DFT (PBEsol) gives Ca3FeNb2O9 (P-3m1, #164) (remark: doubtful: the run may have ended in a false, metastable or unconverged electronic or spin state) a N(E) within ~0.4 eV of EF of 0.160 states/eV per atom, a spin polarisation near the Fermi level of -86.23 % and a maximum spin magnetic moment on a single atom of 3.567 μB.

MACE-MPA-0 (machine-learned potential) gives NbGeSi2O8 (Pm, #6) (remark: without LO-TO splitting) a maximum zone-center phonon frequency (no LO-TO splitting) of 849 1/cm.